DFT results

compound; symmetry; system; functional; remark; result
Si vacancy close to the SiO₂/strained Si₀.₇₅Ge₀.₂₅(110) interface (in-plane lattice constant of Si); -; 8.5 Å into Si₀.₇₅Ge₀.₂₅ from interface no. 2, site having 1 Ge and 3 Si atoms as bonding partners; TASK; "one site in one model; shallow levels aren't counted; a nearby site is lower; a lower state of another sort isn't counted"; "stable charge with the Fermi level at the VBM of Si0.75Ge0.25 0.00 e; stable charge with the Fermi level at the CBM of Si0.75Ge0.25 -2 e"
polar-oriented GaN with SiO₂ overlayers; -; "Si atom (bonded to 3 O at 1.62 to 1.65 Å and 1 Ga at 2.49 Å; 2.9 Å from the defect's centre; 1.7 Å into the amorphous SiO2 from the interface at the Ga face (0001) of GaN) at an O vacancy with added H (charge -1; 0.9 Å into the amorphous SiO2 from the interface at the Ga face (0001) of GaN) in a stack"; PBEsol ΔSCF on HSE06 geometries; "atoms' shifts narrowly missed their lab check; one small model of the interface; atoms move off their sites; the frozen core made Si's shifts 12% too large in test molecules"; "core-level Si 2p binding-energy shift (relative to the same atom without the defect) -1.18 eV; initial-state part of the Si 2p shift (relative to the same atom without the defect) -0.58 eV; final-state (screening) part of the Si 2p shift (relative to the same atom without the defect) -0.60 eV"
oxidative attack of H₂SO₅ on the Ge–Si bond of the GeH(SiH₃)(OH)–SiH₃ cluster model of SiGe in water; -; microsolvated by 3 additional waters, 1 M etchant with its components preassociated, oxidation in a single step; LC-ωPBE-D3(BJ)/SMD//B3LYP-D4; this method missed its lab check; "Gibbs energy of the reactant complex relative to the separated reactants (25 °C) 7.7 kJ/mol; Gibbs energy of the transition state relative to the separated reactants (Ge-O forms, Si-O forms, Ge-Si breaks, O-O breaks and 3 H transfers, 25 °C) 95.8 kJ/mol; Gibbs energy of the product complex relative to the separated reactants (25 °C) -448.4 kJ/mol"
TiO₂ in the rutile structure with La on 2 of the Ti sites and 1 O site left vacant in 8 formula units; -; lowest-energy configuration found, (101) film coherently strained to SnO₂, space group P1; PBEsol; "not checked against measurements; the rutile cell is probably only metastable; the rutile cell is partly reconstructed; for one orientation of the dopants; the film keeps a shear from its dopants' order"; "strain imposed on the film's plane through the basal lattice constant (positive if tensile) -5.77 %; strain imposed on the film's plane through lattice constant c (positive if tensile) 6.65 %"
2H-phase MoS₂ (P63/mmc) with 1% Cl-for-S substitution (dopant concentration 3.7×10²⁰ cm⁻³); -; bulk van der Waals crystal, ordered neutral dopants, lattice fixed at undoped-host r2SCAN+rVV10 values, m (Cs) site, without spin-orbit coupling; r²SCAN on r²SCAN+rVV10 geometries; "not checked against measurements; another form is close in energy, and other methods may prefer it"; dopant scattering potential for electrons (rms matrix element times cell volume, between states 0.79 Å⁻¹ apart and 0.01 eV from the band edge) 47 eV Å³
periodic bulk crystal of SrF₂; Fm-3m; etch reaction SrF2(s) + 2 C2H6(g) → Sr(C2H5)2(g) + 2 HF(g); HSE06-D3(BJ)//r²SCAN+rVV10; only r2SCAN+rVV10 has a lab check's verdict; overall reaction energy per atom removed 10.21 eV
gas-phase dissociative ionization e⁻ + W(CO)5(SMe2) → W(CO)4(SMe2)⁺ + CO + 2 e⁻; -; -; r²SCAN-D4//ωB97X-D3(BJ); not checked against measurements; thermochemical threshold energy at 0 K 9.27 eV
amorphous In-Ga oxide (In:Ga = 1:5); -; "O atom (bonded to 3 Ga; 3.66 Å from the defect) at an O vacancy (charge 0; the missing O was bonded to 3 Ga; nearest metals Ga at 1.4 Å, Ga at 1.6 Å, Ga at 2.8 Å, Ga at 3.2 Å and Ga at 3.4 Å)"; HSE06 on r²SCAN geometries; "such values missed their lab check; a learned potential made the glass"; quadrupole coupling C_Q of ¹⁷O 6.03 MHz
hydroxylated (0001) surface of hexagonal La₂O₃ with 10.0 OH groups per nm²; -; "C atom (in C4H13N2OTi; bonded to 3 H and N; one of 4 alike) of the adsorbed product of the step O-Ti(NMe2)3* + H2O → O-Ti(NMe2)2(OH)* + HNMe2 (earlier: Ti(NMe2)4 binds at O-H and loses NMe2 as HNMe2), adsorbed at an areal density of 0.83/nm²"; r²SCAN ΔSCF on r²SCAN+rVV10 geometries; "its lab check passed, but had no case like this; one of several forms of this termination; the surface is metastable, as it has a lower form; the product may have lower forms; a little less sure, as it converged slowly"; core-level C 1s binding energy (from the vacuum level of the adsorbate-free surface, calibrated to one measured line) 289.44 eV
the reaction SiH* → H* + Si* on Si-terminated Mo3Si(110) precovered with 8.9 C per nm²; -; 1.35 nm² cell; harmonic transition-state theory on optB88-vdW//rev-vdW-DF2; "the same calculation in rev-vdW-DF2 missed its lab check on clean surfaces' barriers; the surface itself rearranges; the layer rearranges into a higher form than its reference, and a lower one may exist; the barrier may be far too high, as the path may not begin at the reactant's lowest pose; may include a further rebuilding of the surface"; "log10 of the forward rate constant in s⁻¹ (200 °C) 2.5; log10 of the forward rate constant in s⁻¹ (300 °C) 4.4; log10 of the forward rate constant in s⁻¹ (400 °C) 5.6"
zero-bias junction of FE HfO₂(001) (Pca2_1) with Ti-terminated TiN(111) on both sides; -; 8 cation planes thick, rock-salt TiN strained to fit the film, abrupt single-domain model, polarization counted from cubic fluorite, with 1/2 F added for each outermost cation at its top interface, polarized away from the top interface; LDA on r²SCAN+rVV10 geometries; the same calculation in HSE06 missed its lab check; "electron barrier (interface that the polarization points away from) 1.08 eV; electron barrier (interface that the polarization points toward) 1.04 eV; hole barrier (interface that the polarization points away from) 3.22 eV; hole barrier (interface that the polarization points toward) 3.26 eV"
4H-SiC; P63mc; interstitial Pt, 4H polytype, neutral, averaged over directions; HSE06 (partly with r²SCAN force constants) + T-matrix and Boltzmann transport; "the same calculation in r2SCAN missed its lab check; rough, as it's largely extrapolated to long waves; from a small supercell, whose images affect the defect strongly"; lattice thermal conductivity at 300 K (1e21 defects/cm³) 26.4 W/(m K)